Computed values

compound	space group	theory	result
LaZnGa	P63/mmc	Meep, on r²SCAN	wire-grid extinction ratio at 365 nm 20.7 dB; wire-grid transmittance at 365 nm 65 %
W2AlSi3(001) slab	P4mm	r2SCAN	surface energy 2.24 J/m²